Computed values

Crystal	Space group	Functional	Miller's ratio [pm/V]
Al₄BaO₇	Pmn2₁, no. 31	r²SCAN	0.015